Computed values

Q: What does DFT-LDA give for the (0001) surface of ScInO3 (R-3) (4.8 Å film)?
A: The ionization energy is 5.82 eV.

Q: What does optB86b-vdW give for the (0001) surface of corundum-type gallium sesquioxide (slab thickness = 9.0 Å)?
A: The ionization energy is 7.14 eV.

Q: What does GGA-PBEsol give for the (010) surface of ditantalum pentoxide (Pmmn) (slab thickness = 19.5 Å)?
A: The ionization energy is 5.64 eV.

Task: estimate the PW91 result for a film with its surfaces parallel to the (111) planes of dimagnesium stannide (approximately 12 Å thick).
Answer: ionization energy 3.40 eV

Q: What does vdW-DF2 give for the (11-20) surface of wurtzite zinc monosulfide (slab thickness = 5.8 Å)?
A: The ionization energy is 6.56 eV.
Measurements on ZnS (phase not stated) find an ionisation energy of 7.5 eV (photothreshold).

Q: What does GGA-PBEsol give for the (010) surface of CdZn3O4 (Cm) (slab thickness = 6.6 Å)?
A: The ionization energy is 6.01 eV.

Q: What does PBE+D3(BJ) give for the (010) surface of In3Ga2As5 (Cm) (slab thickness = 6.4 Å)?
A: The ionization energy is 4.84 eV.

Q: What does HSE06@PBE give for a nanosheet of Bi3SbTe6 (Pm) (1L)?
A: The ionization energy is 5.46 eV.